DFT results

Q: What does DFT-r2SCAN give for oxygen vacancy near the interface of germanium (001) with GeO2 (5.1 Å into the amorphous GeO2 from interface 2, total charge 0, reaction: Ge-Ge + H2O → Ge-OH + H-Ge) (remark: one path at one site in one model; may include a change elsewhere in the stack; not checked against measurements)?
A: The reaction energy (final less initial state) is -0.62 eV.

Task: estimate the DFT-r2SCAN result for an O atom (bonded to 4 In; 3.02 Å from the defect) at an O vacancy with one H 2.6 Å away (charge -1; as H on metal; the missing O was bonded to 4 In; the metals nearest to the vacant site are In at 1.8 Å, In at 2.1 Å, In at 2.3 Å, In at 3.0 Å and In at 3.9 Å) in amorphous In2O3 (remark: such values missed their lab check; a learned potential made the glass; it may ionize in a larger cell; metals trap two of the electrons, and in HSE06 such forms are almost never as stable as charge +1).
Answer: quadrupole coupling C_Q of ¹⁷O 5.43 MHz and field-gradient asymmetry η 0.50

Q: What does B3LYP-D4/C-PCM give for HF2⁻ attack on a SiF3-OSiH3 cluster representing SiO2 with Si–O bond rupture in aqueous medium (associative attack at 1 molar etchant, with 4 more water molecules included explicitly) (remark: this method missed its lab check)?
A: The Gibbs energy rise at 25 °C (between the two points that set ωB97M-V's barrier) is 27.9 kJ/mol.

Task: estimate the ωB97M-V/C-PCM//B3LYP-D4 with no outer waters and a literature proton hydration energy result for the [WO2Cl2(H2O)2]/[WOCl2(OH)2(H2O)]⁻ redox pair in water (remark: the same calculation in ωB97M-V/SMD missed its lab check).
Answer: standard reduction potential vs SHE 0.26 V

Q: What does r2SCAN on HSE06 geometries give for H at an interstitial site neighboring a Ga atom occupying a Mg lattice site in magnesium oxide (space group Fm-3m, no. 225) (charge +1, spin 1/2, about C4v symmetry, nucleus: Mg with 6 O at 1.93 to 2.12 Å, 2.97 Å from the atom with the most spin) (remark: this charge is never the stable one)?
A: The quadrupole coupling eQVzz/h of ²⁵Mg is -6.96 MHz and the net spin on the atom (in its Voronoi cell) is 0.012 electrons.

Task: estimate the HISS + transition-state theory with r2SCAN prefactors result for low-density a-InGaZnO4 (5.24 g/cm³) with interstitial H (168-atom cell, configuration 1) (remark: a learned potential made the glass; the activation energy is too high, to judge by measurements).
Answer: log10 of the defect's diffusivity in cm²/s (at 100 °C, Fermi level at the conduction band minimum, with trapping at charge -1) -25.4 and log10 of the defect's diffusivity in cm²/s (at 200 °C, Fermi level at the conduction band minimum, with trapping at charge -1) -20.2

Task: estimate the DFT-HSE06 result for Re on In's site in wurtzite InN (space group P63mc).
Answer: distance from the Re atom to its nearest neighbour, N (charge +4) 1.81 Å and displacement of the Re atom from the lattice site (charge +4) 0.01 Å

Task: estimate the PBEsol at r2SCAN's lattice result for Si on In's site next to a vacancy of Ga in CuAu-I ordered InGaAs2 (space group P-4m2) (In and Ga in alternate (001) planes (the real alloy is mostly random), charge -2, C1 symmetry).
Answer: mean distance from Si to 4 As neighbours (for the defect's Si, 64-site cell, one k-point) 2.424 Å